{"compound": "LiF (100) surface", "system": "ligand transfer F* + AlCl3 → Cl* + AlFCl2, which hands Cl to a top Li atom (originally bonded to 5 F), cell area 1.18 nm²", "method": "r²SCAN+rVV10", "Cl-Li distance at the transition state (a bond that the reaction forms) [Å]": 2.48, "Al-F distance at the transition state (a bond that the reaction forms) [Å]": 1.80, "Al-Cl distance at the transition state (a bond that the reaction breaks) [Å]": 2.44, "F-Li distance at the transition state (a bond that the reaction breaks) [Å]": 3.29, "lower bound on the transition state's imaginary frequency [cm-1]": 47}